First-principles data

rutile stannic oxide (P4_2/mnm), Sn-site Ni (Ni_Sn), net spin 1 μB at charge +1 and 0 μB at charge 0
functional: HSE06 hybrid DFT
remark: such values missed their lab check
energy of the effective phonon mode at charge +1, 1D configuration coordinate for the +1/0 transition: 27 meV
E_rel (q = 0, from the q = +1 geometry): 1.08 eV
S_HR in charge state 0, from the geometry of charge state +1: 28
energy of the effective phonon mode at charge 0, 1D configuration coordinate for the +1/0 transition: 32 meV
emission FWHM at 0 K for electron capture in charge state +1: 0.50 eV

wurtzite ZnO containing 25 at.% calcium relative to total cations, (0001) film at +2% biaxial strain, one quasi-random Zn36Ca12O48 cell
functional: r2SCAN+rVV10
remark: not checked against measurements
unit-cell dimension a: 3.438 Å
cell length c: 5.049 Å

a-In-Ga-O (cation ratio In:Ga = 1:5), Ga atom (bonded to 4 O at 1.82 to 1.94 Å), defect-free, quenched sample 4
functional: r2SCAN meta-GGA
remark: such values missed their lab check; a learned potential made the glass
C_Q(⁷¹Ga): 17.1 MHz
η (EFG): 0.77

Σ43 (335)[1-10] symmetric tilt grain boundary in fcc Cu, pulled along its normal at 0 K with the lateral lattice held, 44-site bicrystal 2.5 Å across at its narrowest with boundaries 12 Å apart, 450 eV cutoff, strain counted from the clean bicrystal's length, tension positive
functional: RPBE
remark: the cell's two boundaries interact
normal traction at 16.5% strain: 13.6 GPa

alpha-quartz SiO2 (P3221), B on Si's site next to Hf on Si's site, charge 0, spin 1/2, about C1 symmetry, nucleus: Si with 4 O at 1.61 to 1.63 Å, 3.89 Å from the atom with the most spin
functional: HSE06 hybrid DFT
remark: the isotropic part lacks core polarization
²⁹Si A-tensor principal component of least magnitude: 1.09 MHz
²⁹Si hyperfine parameter A_2 (principal values ordered by magnitude): 1.56 MHz
largest-magnitude principal component of A(²⁹Si): 1.58 MHz

SiH2Cl2 on Si-terminated CoSi2(111) with a preadsorbed PF3 density of 1.8 × 10¹⁴ cm⁻², 1.12 nm² cell
functional: rev-vdW-DF2
net Bader charge of the adsorbate: -0.03 e
work function change upon adsorption, ΔΦ: -0.19 eV
highest adsorbate normal-mode frequency (harmonic approximation): 2214 cm-1

hafnium orthosilicate (I4_1/amd), Hf-site Zn (Zn_Hf), net spin 1 μB at charge -1 and 0 μB at charge -2
functional: DD-r2SCAN
remark: one charge is never the lowest (negative U)
configuration coordinate displacement ΔQ for the -1/-2 transition: 3.09 amu^½ Å
maximum atomic displacement between charge states -1 and -2: 0.20 Å

VSi2 (P6222), free-standing 1.07 nm thick (10-11) film, 23 atomic layers, both faces Si-terminated and cut 0.60 Å above the next Si layer
functional: RPBE on rescaled r2SCAN geometries
remark: functionals differ widely on its moments
largest atomic moment, m_max: 0.00 μ_B